We ran transition-state theory on r2SCAN+rVV10 on the reaction [C6H6N]* + WF6 → F* + [C6H6N]WF5* at a full inhibitor layer of aniline (bound by aniline → C6H6N* + ½ H2; 2.7 per nm²) on bare W(110) surface (1.48 nm² cell, gas at 10 Pa) (remark: not checked against measurements; from a constrained structure, not a true saddle; the adsorbed precursor is ionized, so this holds only at about one per cell; with estimated vibrations) and found that its Arrhenius activation energy at 400 °C, relative to the adsorbed state is 1.25 eV, its log10 of the attempt frequency for reaction from the adsorbed state in s⁻¹ at 400 °C is 12.2, its log k (base 10, k in s⁻¹) for the surface reaction from the adsorbed state at 400 °C is 2.9 and its log10(r_fwd / s⁻¹) per site at 400 °C, reverse reaction neglected is -0.7.